compound	symmetry	method	result
Pr2Ir3Si5	No. 72	r2SCAN	heat of formation -1.01 eV atom⁻¹
SrCu3Sn4O12	Im-3	Boltzmann equation in r2SCAN+U	mean fractional linewidth ⟨Γ/ω⟩ at T = 300 K from the r2SCAN+U phonon Boltzmann equation 1.07 %
La5AsS4	I4/mmm	r2SCAN	rigidity modulus 43 GPa; Young's modulus of elasticity 110 GPa
MnFeAl	No. 129	r2SCAN+rVV10	CIELAB a* − b* -3.5